Al diffusion along the Σ3 (112)[1-10] symmetric tilt grain boundary in fcc Rh was studied in RPBE (remark: the same calculation in r2SCAN missed its lab check), where its activation energy including any defect formation (along [1-10]) equals 2.24 eV, its activation energy including any defect formation (along [11-1]) equals 2.31 eV, its activation energy in the easiest direction minus the bulk's equals -0.96 eV and its activation energy in the easiest direction minus the bulk's, plus the segregation energy equals -1.05 eV.
Within HSE06 on r2SCAN geometries, a Ga atom (bonded to 4 O; 3.96 Å from the defect) at interstitial H (charge +1; as a hydroxyl; nearest metals Zn at 2.2 Å, Zn at 2.4 Å, In at 2.6 Å, Zn at 2.6 Å and Ga at 2.9 Å) in amorphous 1:3:2 indium-gallium-zinc oxide (remark: such values missed their lab check; a learned potential made the glass) is found to have a quadrupole coupling C_Q of ⁷¹Ga of -16.2 MHz.
Within HSE06, Os on the Al site (Os(Al)) in alpha-aluminium oxide (charge +1, spin 1, about C1 symmetry, nucleus: O with 3 Al at 1.87 to 2.04 Å and 1 Os at 1.94 Å, 1.94 Å from the atom with the most spin) (remark: not fully relaxed; the sign means little, as η is near 1) is found to have a quadrupole coupling eQVzz/h of ¹⁷O of -3.29 MHz and a field-gradient asymmetry η of 0.93.
Within r2SCAN+rVV10, DB_As (back bonds to two Ga and one In) near the interface of Al2O3 with (110)-oriented In0.5Ga0.5As (1.1 Å into the In0.5Ga0.5As from interface 2, the lower (110) face of In0.5Ga0.5As against Al2O3, total charge 0, reaction: As-H + H2O → As-OH + H2) (remark: one path at one site in one model; an end point may not be fully relaxed; not checked against measurements) is found to have an energy of the final state relative to the neutral passivated site alone and H2O in the gas of 0.38 eV.
Within HSE06 on r2SCAN geometries, an O atom (bonded to 1 In and 2 Ga; 2.42 Å from the defect) at interstitial H (charge -1; as H on metal; nearest metals Ga at 1.7 Å, Ga at 1.8 Å, Ga at 2.7 Å, Ga at 2.9 Å and Zn at 3.2 Å) in amorphous In-Ga-Zn oxide (In:Ga:Zn = 1:4:1) (remark: such values missed their lab check; a learned potential made the glass; usually not the lowest form at this charge) is found to have a quadrupole coupling C_Q of ¹⁷O of 4.05 MHz.
Within r2SCAN ΔSCF on r2SCAN+rVV10 geometries, an S atom (bonded to H and C, and to Si of the surface) of intact adsorbed EtSH on non-passivated (11-20) surface of 4H-SiC (coverage 0.93 × 10¹⁴ cm⁻²) (remark: its lab check passed, but had no case like this; at best metastable, as a reacted form is lower) is found to have a core-level S 2p3/2 binding energy (from the vacuum level of the adsorbate-free surface, calibrated to one measured line) of 169.73 eV.
An ordered alloy with lead at a site fraction x = 1/16 on the ruthenium sublattice of ruthenium metal (Ru) in No. 194 (cell formula Ru15Pb, SG P-6m2, charge 0, tensile axis [0001], other σij = 0) was studied in r2SCAN (remark: run without spin, though a magnetic state lies lower at the highest stress), where its distance between the Ru-Ru neighbours that the load stretches most (at 10% tensile strain) equals 2.899 Å, its distance between the Ru-Ru neighbours that the load stretches most (at 12.5% tensile strain) equals 3.018 Å, its distance between the Ru-Ru neighbours that the load stretches most (at 15% tensile strain) equals 3.112 Å and its distance between the Ru-Ru neighbours that the load stretches most (at 17.5% tensile strain) equals 3.197 Å.
Within PBEsol, 8-formula-unit perovskite BaTiO3 supercell with 2 K for Ba and 2 Ta for Ti (SQS, no configurational averaging, zero stress, space group: Cm) (remark: not checked against measurements) is found to have a lowest zone-center optical phonon (40-atom cell, no LO-TO splitting) of 96 cm-1 and a highest zone-center optical phonon (40-atom cell, no LO-TO splitting) of 849 cm-1.